Calculated properties

Ba₃FeB₃O₉ (space group R3̄) | HSE06 | computed band gap: 3.7 eV
Cs₅S₃ (space group I4/m) | r2SCAN+rVV10 | ab-plane hole mass: 2.4 m0 | effective mass of holes in the c direction: 5.8 m0
Co₉Y₂La (space group R3̄m) | r2SCAN | density of states at the Fermi energy: 0.86 per eV per atom
barium orthosilicate (space group P2₁/m) | r2SCAN | stiffness coefficient c46: -4.0 GPa
TiAg₂Te₃ (space group C2/m) | r2SCAN+rVV10 | Te 5p orbital occupancy per atom: 4.5 | mean energy of the filled tellurium 5p states measured from the valence band edge: -2.98 eV
Th3P4-type Nd₃Se₄ | r2SCAN+rVV10 | orbital-resolved DOS at EF for Nd 5d (eV⁻¹ per Nd atom): 1.33 | orbital-resolved DOS at EF for Se 4p (eV⁻¹ per Se atom): 0.12
Pt₂ZrScCa (space group I4̄m2) | r2SCAN | orbital-resolved DOS at EF for Ca 3d (eV⁻¹ per Ca atom): 0.44 | orbital-resolved DOS at EF for Sc 3d (eV⁻¹ per Sc atom): 0.78 | orbital-resolved DOS at EF for Zr 4d (eV⁻¹ per Zr atom): 1.34 | orbital-resolved DOS at EF for Pt 5d (eV⁻¹ per Pt atom): 0.13
ZnNi₂Ti₅Zr₂ (space group P4/mbm) | r2SCAN | Ni quadrupolar coupling magnitude: 25.9 MHz | highest pure quadrupole resonance frequency of nickel: 13.0 MHz | electric field gradient Vzz at Zn: -0.73 ×10²¹ V/m² | EFG asymmetry parameter η at the Zn site: 0.00 | Zn quadrupolar coupling magnitude: 2.16 MHz | highest pure quadrupole resonance frequency of zinc: 0.647 MHz
Tl2PbTcCl8 (space group P-1) | r2SCAN+rVV10 | net spin moment: 0.0 Bohr magnetons per atom
Al₃Y₅Ca (space group P6₃/mcm) | r2SCAN | largest spin magnetic moment in an atom-centered sphere: 0.25 μ_B
Pd₉Ti₂Te (space group P4/mmm) | r2SCAN | orbital-resolved DOS at EF for Ti 3d (eV⁻¹ per Ti atom): 0.62 | orbital-resolved DOS at EF for Pd 4d (eV⁻¹ per Pd atom): 0.30 | orbital-resolved DOS at EF for Te 5s (eV⁻¹ per Te atom): 0.025 | orbital-resolved DOS at EF for Te 5p (eV⁻¹ per Te atom): 1.22
MnAg₃Cl₈ (space group C2/m) | r2SCAN+U+rVV10 | density of states at the Fermi energy: 0.39 per eV per atom
AlRu₄Nb₃ (space group P4/mmm) | r2SCAN | orbital-resolved DOS at EF for Nb 4d (eV⁻¹ per Nb atom): 0.64 | orbital-resolved DOS at EF for Ru 4d (eV⁻¹ per Ru atom): 0.42 | orbital-resolved DOS at EF for Al 3p (eV⁻¹ per Al atom): 0.12
Cu2AuSiS4 (space group I-42m) | r2SCAN | Cu 3d orbital occupancy per atom: 9.7 | occupied Cu 3d band centre relative to EF: -2.02 eV | Au 5d orbital occupancy per atom: 9.6 | occupied Au 5d band centre relative to EF: -3.58 eV | Si 3p orbital occupancy per atom: 2.2 | S 3p orbital occupancy per atom: 4.7
Ca₄SrBa (space group F4̄3m) | r2SCAN | net spin moment: 0.0 Bohr magnetons per atom
Au₂Cu₂Ni (space group C2/m) | r2SCAN | volume-normalised absorption cross-section of a small spherical particle in water over 400–700 nm: 20 μm²/μm³ | volume-normalised absorption cross-section of a small spherical particle in water over 700–1350 nm: 4.8 μm²/μm³
tin arsenide (space group I4mm) | r2SCAN+rVV10 | spectral reflectance R(λ) at 450 nm: 68 % | spectral reflectance R(λ) at 550 nm: 64 % | spectral reflectance R(λ) at 633 nm: 57 % | spectral reflectance R(λ) at 650 nm: 57 %
Nb₅Se₂S₂ (space group C2/m) | r2SCAN | Nb 4d orbital occupancy per atom: 4.3 | occupied Nb 4d band centre relative to EF: -3.05 eV | Se 4p orbital occupancy per atom: 4.3 | occupied Se 4p band centre relative to EF: -5.19 eV | S 3p orbital occupancy per atom: 4.3 | occupied S 3p band centre relative to EF: -5.83 eV
RbNiTc2O8 (space group C2/m) | r2SCAN+U | formation enthalpy: -1.7 eV per atom
Zn₂PdRh (space group Fm3̄m) | r2SCAN | color coordinate L*: 79 | colour parameter a*: -4 | CIELAB yellow-blue coordinate b*: 5 | CIELAB chroma: 7
PtPd₂Ni (space group C2/m) | r2SCAN | shortest Ni–Pd bond length: 2.63 Å | shortest Pd–Pt bond length: 2.70 Å
LaMgN3 (space group P-1) | r2SCAN | formation enthalpy: -0.8 eV per atom
Sn₃Tb₅Li (space group P6₃/mcm) | r2SCAN | avg. Bader charge (Li): 0.84 e | avg. Bader charge (Tb): 1.15 e | avg. Bader charge (Sn): -2.19 e
Sn6PTe3Se2 (space group C2/m) | r2SCAN+rVV10 | atomic volume: 28 Å3/atom